DFT results

NbBAsO (P4/nmm, no. 129) by HSE06 hybrid DFT => theoretical E$_{gap}$ 0.00 eV
Al$_5$AuMoTa (Pmm2, no. 25), (100) plane strained biaxially by +1%, remaining dimensions unchanged by DFT (PBEsol) => theoretical E$_{gap}$ 0.00 eV
Ge$_5$Si$_4$C (Imm2, no. 44), +3% isotropic strain within the (001) plane by HSE06 hybrid DFT (remark: doubtful) => theoretical E$_{gap}$ 0.28 eV
PbBaBr (R$\bar{3}$m, no. 166) by DFT-LDA => theoretical E$_{gap}$ 0.00 eV
Al$_3$CuLiNiY$_3$ (P$\bar{6}$2c, no. 190), +1.6% isotropic strain within the (0001) plane by BEEF-vdW => theoretical E$_{gap}$ 0.00 eV
PdPt$_3$Hf$_4$ (Pm, no. 6) by HSE06 hybrid DFT => theoretical E$_{gap}$ 0.00 eV
AlInSc$_3$N$_5$ (R3m, no. 160) by r2SCAN meta-GGA => theoretical E$_{gap}$ 1.28 eV
TaCuF$_6$ (P4$_2$/mcm, no. 132) by HSE06 hybrid DFT => theoretical E$_{gap}$ 3.79 eV
SnGaPt$_6$ (Fm$\bar{3}$m, no. 225), at a pressure of 12 GPa by MS2 => theoretical E$_{gap}$ 0.00 eV
Pb$_3$Si$_3$N$_8$ (P$\bar{6}$, no. 174), -1.6% isotropic strain within the (0001) plane by DFT (PBEsol) (remark: doubtful: the gap is so narrow that the bands may be crossed or inverted) => theoretical E$_{gap}$ 0.12 eV
VNiO$_4$ (Imma, no. 74), -2.4% isotropic strain within the (001) plane by PBEsol+DMFT => theoretical E$_{gap}$ 0.59 eV
B19 RhMo (Pmma, no. 51), -2.4% [100] uniaxial strain by v2-sregTM => theoretical E$_{gap}$ 0.00 eV [experimental value: unstrained RhMo (phase not stated): band gap = 0 eV (a metal, no gap)]
In4SiC4 (P63mc) by BLYP => theoretical E$_{gap}$ 0.00 eV
L10 FeNi (P4/mmm, no. 123), shear strain of +3.38% between the [001] and [100] directions by SCAN+rVV10 => theoretical E$_{gap}$ 0.00 eV
InTi$_4$O$_3$ (P6$_3$/mmc, no. 194) by AM05 => theoretical E$_{gap}$ 0.00 eV
In$_2$AgAsS$_4$ (Pmn2$_1$, no. 31) by HSE06 hybrid DFT => theoretical E$_{gap}$ 0.00 eV